Nb adatom on Ag(100) | transition-state theory on r2SCAN+rVV10 (remark: this method missed its lab check on barriers; the prefactor is assumed, and may be tenfold off) | atomic exchange rate per path, adatom with surface atom, at 25 °C: 790 s⁻¹ | atomic exchange rate per path, adatom with surface atom, at 100 °C: 65000 s⁻¹ | atomic exchange rate per path, adatom with surface atom, at 250 °C: 1e+07 s⁻¹ | atomic exchange rate per path, adatom with surface atom, at 400 °C: 1.6e+08 s⁻¹